the fcc-Cu₀.₉₁₇Zn₀.₀₈₃ random alloy was studied in r2SCAN, where its mean Bader charge on copper atoms equals -0.02 e and its mean Bader charge on zinc atoms equals 0.23 e.